Calculated properties

Calculations on a barium-on-yttrium substitution (BaY) in rhombohedral YOF with HSE06 yield a minimum Ba–O interatomic distance in charge state +3 of 2.48 angstrom, a Δr(Ba) from the lattice site, q = +3 of 0.03 angstrom, a minimum Ba–O interatomic distance in charge state +2 of 2.48 angstrom, a Δr(Ba) from the lattice site, q = +2 of 0.16 angstrom, a minimum Ba–O interatomic distance in charge state +1 of 2.49 angstrom and a Δr(Ba) from the lattice site, q = +1 of 0.10 angstrom.

With r²SCAN on HSE06 geometries, we obtain for a silicon-on-lanthanum substitution adjacent to an oxygen interstitial (Si_La–O_i) in hexagonal La2O3 (P-3m1) (charge +2, spin 1/2, about Cs symmetry, nucleus: La with 7 O at 2.33 to 2.69 Å, 3.55 Å from the atom with the most spin) (remark: the isotropic part lacks core polarization) a ¹³⁹La isotropic hyperfine coupling constant of 27.5 MHz and an anisotropic ¹³⁹La hyperfine coupling constant b (A∥ = a + 2b) of 12.1 MHz.

With ωB97X-D3(BJ), we obtain for the product complex of the gas-phase protolysis Nb(N(CH3)2)5 + N2H4 → Nb(N(CH3)2)4(NH2NH) + HN(CH3)2 (singlet) a Nb–N distance (bond broken in the reaction) of 2.44 angstrom, a Mayer bond index of the Nb-N bond that the reaction cleaves of 0.35, a H–N distance (bond broken in the reaction) of 2.26 angstrom, a Mayer bond index of the H-N bond that the reaction cleaves of 0.00, a r(Nb–N) for the bond made in the reaction of 2.07 angstrom and a Nb-N MBO (bond formed on reaction) of 0.91.

With r2SCAN, we obtain for an O atom (bonded to 2 In and 2 Ga; 3.74 Å from the defect) at interstitial H (charge -1; as a hydroxyl; nearest metals In at 2.4 Å, Ga at 2.6 Å, In at 2.6 Å, In at 2.7 Å and In at 2.8 Å) in amorphous ternary oxide containing indium and gallium in a mole ratio of 3 to 1 (remark: such values missed their lab check; a learned potential made the glass; it may ionize in a larger cell; metals trap two of the electrons, and in HSE06 such forms are almost never as stable as charge +1) a ¹⁷O quadrupole coupling C_Q (eQV_zz/h) of -4.10 MHz and a quadrupole asymmetry parameter η of 0.60.

With rev-vdW-DF2, we obtain for Ni(iPr-dad)2 adsorbed on Ni/Si-terminated NiSi(010) (axes b < a < c) (iPr-dad: 1,4-diisopropyl-1,4-diazabutadiene) a d_min(N–Si), adsorbate N to surface Si of 1.88 angstrom, a d_min(C–Si), adsorbate C to surface Si of 2.00 angstrom, a longest C–C bond in the adsorbed species of 1.53 angstrom, a r_max(C–N), adsorbate-internal bonds of 1.53 angstrom, a r(Ni–C) within the adsorbate of 1.92 angstrom and a r_max(Ni–N), adsorbate-internal bonds of 2.07 angstrom.

Calculations on gaseous Et2S (name: diethyl sulfide) with binary-encounter-Bethe (BEB) theory on G0W0 levels//ωB97X-D3(BJ) (remark: this method missed its lab check) yield a maximum total electron ionization cross section σ_max of 16.2 Å².

With HISS, we obtain for a silver-on-silicon substitution (AgSi) in low quartz (SiO2) (net spin 1 μB at charge 0 and 0 μB at charge -1) (remark: a lower electronic state was found; one vibration describes it poorly; such barriers missed their lab check, and real ones can be far lower) a Marcus-theory energy barrier to hole capture, initial charge -1 of 0.16 eV.

With G0W0@ωB97X-D3(BJ)//ωB97X-D3(BJ), we obtain for gaseous AuO (name: gold monoxide) (remark: not checked against measurements) a binding energy of occupied level 1, counted from the highest, with levels of like energy grouped of 9.8 eV, a binding energy of occupied level 2, counted from the highest, with levels of like energy grouped of 10.2 eV, a binding energy of occupied level 3, counted from the highest, with levels of like energy grouped of 10.5 eV, a binding energy of occupied level 4, counted from the highest, with levels of like energy grouped of 10.5 eV, a binding energy of occupied level 5, counted from the highest, with levels of like energy grouped of 11.4 eV and a binding energy of occupied level 6, counted from the highest, with levels of like energy grouped of 12.1 eV.

With r²SCAN+rVV10, we obtain for an F atom (bonded to 2 Hf of the surface) of reacted MoF6 (split into F4Mo (on Hf and O) and 2 × F (on Hf)) on bare monoclinic HfO2(001) (coverage 0.95 per nm²) (remark: the surface is metastable, as it has a lower form; other products may be lower) a distance from F to the nearest surface Hf atom of 2.06 angstrom, a longest F–Hf(surf) bond length of 2.20 angstrom and a Δz above the uppermost heavy atom of the adsorbate-free surface of 0.3 angstrom.

With PBE0-D3(BJ)//ωB97X-D3(BJ), we obtain for the gas-phase dissociation Cu(hfac)2 → Cu(hfac) + hfac (hfac: hexafluoroacetylacetonato) (remark: not checked against measurements) an energy required to break the bond at T = 0 K of 3.32 eV.

With harmonic transition-state theory on rev-vdW-DF2, we obtain for the hydrogenation of hfac* by H2O* to hfacH* and OH* on Ir(100) (Hhfac: hexafluoroacetylacetone (enol), hfac: hexafluoroacetylacetonate) (remark: this method missed its lab check on barriers) a 300 °C reverse rate constant per site at unit coverages, log10(k/s⁻¹) of 9.0.

Calculations on an O interstitial defect near the Al2O3–GaN(0001) interface (3.8 Å into the amorphous Al2O3 from interface 1, the Ga face, (0001), of GaN against Al2O3, bonded to 2 Al + 1 O at charge 0, bonded to 3 Al at charge -2) with HISS (remark: one site in one model; a metastable level in HSE06; the same calculation in HSE06 missed its lab check) yield a (0/-1) charge transition level above the VBM of GaN of 1.76 eV and a (-1/-2) charge transition level above the VBM of GaN of 0.81 eV.